Computed values

Q: What does DFT-PBEsol give for monoclinic Al$_{6}$Co$_{5}$Ir (C2/m)?
A: The lattice constant a is 4.040 Å, the lattice constant b is 12.12 Å and the lattice constant c is 5.714 Å.

Task: estimate the DFT-PBEsol result for monoclinic AlVO$_{3}$ (P2$_{1}$/m) (remark: not the ground state).
Answer: elastic Debye temperature 623.1 K

Q: What does DFT-r2SCAN give for a Ta substitutional on Hf (Ta$_{\mathrm{Hf}}$) (15-fold site) in monoclinic Sn$_{2}$AlHf$_{5}$ (C2/c) (on 1 of 20 sublattice sites)?
A: The lattice constant a is 12.29 Å, the lattice constant b is 11.03 Å, the lattice constant c is 5.496 Å, the mean distance from the doped site to its 15 nearest neighbours is 3.234 Å and the change in volume per atom is -0.808 %.

Q: What does TPSSh give for monoclinic CdBeMgSe$_{3}$ (Cc)?
A: The computed band gap is 2.78 eV.

Q: What does DFT-PBEsol give for tetragonal GaZn$_{3}$Au$_{4}$Ba$_{2}$ (P$\bar{4}$m2)?
A: The density of states within about 0.4 eV of the Fermi level is 0.476 states/eV per atom.

Task: estimate the DFT-r2SCAN result for orthorhombic CrCuO$_{4}$ (Cmcm).
Answer: reflectance at 589 nm 27.11 %, refractive index at 589 nm 2.800, extinction coefficient at 589 nm 0.963, refractive index at 193 nm 1.188 and extinction coefficient at 193 nm 1.649

Task: estimate the PBEsol+DMFT result for MnFeGe (P-62m).
Answer: largest lasting moment of a d shell in the paramagnet 2.951 μB and largest instantaneous moment of a d shell 3.234 μB

Q: What does DFT-r2SCAN give for Ni substituting for Ir in Hf2TaIr (P4/mmm) (1 in 8)?
A: The density of states within about 0.4 eV of the Fermi level is 0.791 states/eV per atom.

Q: What does DFT-PBEsol give for trigonal RuAgCsBr$_{6}$ (P312)?
A: The magnetic moment is 0.22 μB/atom.

Q: What does DFT-r2SCAN give for orthorhombic Ti$_{4}$SiN$_{2}$ (Cmcm)?
A: The density of states within about 0.4 eV of the Fermi level is 0.493 states/eV per atom.

Q: What does DFT-r2SCAN give for monoclinic Pb$_{6}$S$_{5}$Te (P2/m)?
A: The formation energy is -0.64 eV/atom.

Task: estimate the DFT-HSE06 result for Ni substituting for Pt (next to 8 Co, 2 Nb and 2 Ti) in Ti2NbCo6Pt3 (Pm) (1 in 6) (remark: doubtful: it includes the strain energy of another functional's geometry).
Answer: substitution energy -6.24 eV